DFT results

According to DFT (PBEsol), CdY$_3$N (P4/mmm) has an E$_{form}$ of -0.8 eV/atom.
According to DFT (r2SCAN), VSi$_2$ (vanadium disilicide) (I4/mmm) has an E$_{form}$ of -0.4 eV/atom. In the lab, VSi2 (hexagonal, P6222) shows a formation enthalpy of -122.2 kJ/mol (298 K).
According to MS0, FeMnTa$_8$P$_2$ (P422) (1 + 1 superlattice) (remark: doubtful: it includes the strain energy of another functional's geometry) has an E$_{form}$ of -0.3 eV/atom.
At the PET-OMat-S (machine-learned potential) level, Au$_2$Ti$_3$Hf$_3$ (Pmmm) (1 + 1 superlattice) shows an E$_{form}$ of -0.3 eV/atom.